r2SCAN run on WTa₄ [No. 87] finished: lowest plasma frequency of any direction = 5.94 eV, highest plasma frequency of any direction = 7.44 eV, plasma frequency along a = 5.94 eV, plasma frequency along b = 5.94 eV, plasma frequency along c = 7.44 eV, root-mean-square Fermi velocity = 5.30 10⁵ m/s
r2SCAN run on Ti₂HfC₃ [No. 71] finished: lowest plasma frequency of any direction = 3.62 eV, highest plasma frequency of any direction = 3.66 eV, root-mean-square Fermi velocity = 6.52 10⁵ m/s, resistivity times mean free path = 25.4 10⁻¹⁶ Ω m², resistivity times mean free path, along the best axis = 24.9 10⁻¹⁶ Ω m², resistivity times mean free path, along the worst axis = 25.8 10⁻¹⁶ Ω m²
r2SCAN run on InMgY [No. 189] finished: lowest plasma frequency of any direction = 1.31 eV, highest plasma frequency of any direction = 2.29 eV, plasma frequency along a = 1.31 eV, plasma frequency along b = 1.31 eV, plasma frequency along c = 2.29 eV, root-mean-square Fermi velocity = 4.70 10⁵ m/s
r2SCAN run on NiFe₃Si [No. 198] finished: lowest plasma frequency of any direction = 2.76 eV, highest plasma frequency of any direction = 2.76 eV, plasma frequency along a = 2.76 eV, plasma frequency along b = 2.76 eV, plasma frequency along c = 2.76 eV, root-mean-square Fermi velocity = 2.19 10⁵ m/s
r2SCAN run on Ti₈CN₇ [No. 225] finished: lowest plasma frequency of any direction = 5.83 eV, highest plasma frequency of any direction = 5.83 eV, plasma frequency along a = 5.83 eV, plasma frequency along b = 5.83 eV, plasma frequency along c = 5.83 eV, root-mean-square Fermi velocity = 5.70 10⁵ m/s
r2SCAN run on Nb2Be17 [R-3m] finished: lowest plasma frequency of any direction = 4.33 eV, highest plasma frequency of any direction = 4.64 eV, plasma frequency along a = 4.33 eV, plasma frequency along b = 4.33 eV, plasma frequency along c = 4.64 eV, root-mean-square Fermi velocity = 5.87 10⁵ m/s
r2SCAN run on anti-CdI2-type dititanium oxide [No. 164] finished: lowest plasma frequency of any direction = 3.19 eV, highest plasma frequency of any direction = 4.77 eV, plasma frequency along a = 3.19 eV, plasma frequency along b = 3.19 eV, plasma frequency along c = 4.77 eV, root-mean-square Fermi velocity = 4.65 10⁵ m/s
r2SCAN run on FeB-type manganese monoboride finished: lowest plasma frequency of any direction = 2.70 eV, highest plasma frequency of any direction = 2.73 eV, plasma frequency along a = 2.72 eV, plasma frequency along b = 2.73 eV, plasma frequency along c = 2.70 eV, root-mean-square Fermi velocity = 3.53 10⁵ m/s